Q: What does rev-vdW-DF2 give for the dissociation of adsorbed H<sub>2</sub> into 2 H adatoms on Ru(0001) with NH preadsorbed at 9.8 nm⁻² (surface cell area 1.02 nm²) (remark: the layer rearranges into a higher form than its reference, and a lower one may exist; getting through the layer probably has a higher barrier)?
A: The length of the breaking H-H bond at the TS is 1.06 Å, the imaginary frequency of the transition state (magnitude, rigid slab) is 591 cm-1, the transition-state net Bader charge of the adsorbate is -0.15 e and the ΔZPE‡ (forward) is -0.02 eV.